Calculations on the lithium vanadium tungsten nitride Li₂V₃WN₆ in C2/m with r²SCAN yield a magnetization M of 0.06 μB per atom.
With r²SCAN, we obtain for the 151Eu Mössbauer spectrum of cubic perovskite CsEuF₃ a chemical isomer shift of europium with respect to EuF₃ of -14.1 mm/s and a quadrupolar coupling constant at the Eu nucleus of 0.00 mm/s.